Calculated properties

formula & symmetry & system & theory & calculated band gap [eV] \\
\hline
Ag$_3$ZrF$_7$ & Cm & in the unit cell of Ag$_3$TiF$_7$ & PBE0 & 4.01 \\
Na2SrCdCl6 & Fm-3m & - & LC-ωPBE & 10.15 \\